When the reaction MoCl5 → MoCl4* + Cl* at a full inhibitor layer of hexafluoroacetylacetone (enol) (bound by Hhfac + OH* → C5HO2F6* + H2O; 2.7 per nm²), less one molecule per cell, on a-Al$_2$O$_3$ with an OH site density of 7.2 sites/nm² (lateral cell area 1.11 nm², under 10 Pa of gas) is calculated with transition-state theory on HSE06-D3(BJ)//r²SCAN+rVV10 (remark: not checked against measurements; in the adsorbed product the ligand only bridges to the surface; one patch of a glass that a learned potential made; the product can fall back, so it assumes a further step that takes 1 s; the slab has a lower form; with estimated vibrations), the log10 of the net rate per site in s⁻¹ at 250 °C, ignoring competing reactions is -10.5, the log10 of the net rate per site in s⁻¹ at 400 °C, ignoring competing reactions is -11.3 and the log10 of the net rate per site in s⁻¹ at 550 °C, ignoring competing reactions is -11.7. When the reaction Cu(acac)2* → Cu(acac)* + acac* on Al-terminated θ-CuAl2(001) (acac: acetylacetonate) is calculated with rev-vdW-DF2 (remark: this method missed its lab check; a bond is so stretched that an adsorbate may be little more than its pieces; the saddle has no imaginary mode on a rigid slab; the surface itself rearranges; it probably has a faster way to split), the activation energy from the adsorbed reactant is 0.23 eV. When the gas-phase reaction Ti(C5Me5)(OtBu)3 → Ti(C5Me5)(OtBu)2 + OtBu is calculated with ωB97M(2)//PBE0-D3(BJ) (remark: not checked against measurements), the bond strength as the dissociation enthalpy at T = 298 K is 373.9 kJ/mol. When the gas-phase dissociation 2-C5F8 → CF3CFCCCF3 + F (parent molecule: octafluoro-2-pentyne) is calculated with ωB97M-V//ωB97X-D3(BJ) (remark: not checked against measurements), the dissociation energy at 0 K is 4.42 eV.